Calculations on an ordered monolayer of the phosphonic acid C11H25O4P (R-PO(OH)2 → RPO3H* + ½ H2, R = 11-hydroxyundecyl) on bare Rh(111) surface with BEEF-vdW on rev-vdW-DF2 geometries (remark: this kind of calculation missed its lab check) yield a coverage Γ of lowest E per molecule (tested at 3.22, 4.02 and 4.6) of 3.22 molecules/nm².

Calculations on an ordered monolayer of the carboxylic acid C7H5F9O2 (R-COOH → RCOO* + ½ H2, R = 1H,1H,2H,2H-perfluorohexyl) on bare Pt(111) surface with rev-vdW-DF2 (remark: this kind of calculation missed its lab check) yield a coverage Γ of lowest E per molecule (tested at 2.5, 3 and 3.75) of 2.50 molecules/nm².

With rev-vdW-DF2, we obtain for an ordered monolayer of the carboxylic acid C11H5F17O2 (R-COOH → RCOO* + ½ H2, R = 1H,1H,2H,2H-perfluorodecyl) on bare Ag(111) surface (remark: this kind of calculation missed its lab check) a coverage Γ of lowest E per molecule (tested at 2.32, 2.78 and 3.47) of 3.47 molecules/nm².

Calculations on an ordered monolayer of the amine C4H11N (R-NH2 → RNH2*, R = butyl) on bare Nb(110) surface with optB88-vdW on rev-vdW-DF2 geometries (remark: this kind of calculation missed its lab check) yield a coverage Γ of lowest E per molecule (tested at 3.72, 4.34 and 5.21) of 3.72 molecules/nm².

Calculations on an ordered monolayer of the alkyne C20H38 (R-C≡CH → RCC* + ½ H2, R = octadecyl) on bare Ir(111) with r²SCAN+rVV10 on rev-vdW-DF2 geometries (remark: this kind of calculation missed its lab check) yield a coverage Γ of lowest E per molecule (tested at 3.93, 4.49 and 5.24) of 3.93 molecules/nm².

Calculations on an ordered monolayer of the phosphonic acid C6H6F9O3P (R-PO(OH)2 → RPO3H* + H*, R = 1H,1H,2H,2H-perfluorohexyl, H* on a surface anion) on pristine m-WO3(001) with r²SCAN+rVV10 on rev-vdW-DF2 geometries (remark: this kind of calculation missed its lab check; at one density or more, protons moved, so the layer isn't quite the equation's product) yield a molecular surface concentration (1.84 or 3.69, whichever has the lower energy per molecule) of 1.84 molecules/nm².

With rev-vdW-DF2, we obtain for an ordered monolayer of the silanetriol C4H12O3Si (O-H* + R-Si(OH)3 → O-Si(OH)2R* + H2O, R = butyl) on hexagonal 4H-SiC(0001) with one OH per top-layer Si (remark: this kind of calculation missed its lab check; on the hexagonally stacked one of this polytype's two terraces; the silanes aren't cross-linked) a coverage Γ of lowest E per molecule (tested at 3.49, 4.07 and 4.88) of 3.49 molecules/nm².

With rev-vdW-DF2, we obtain for an ordered monolayer of the sulfonic acid C6H6O3S (R-SO3H → RSO3* + H*, R = phenyl, H* on a surface anion) on bare (10-10) surface of AlN (remark: this kind of calculation missed its lab check) a coverage Γ of lowest E per molecule (tested at 2.59, 3.24 and 4.32) of 3.24 molecules/nm².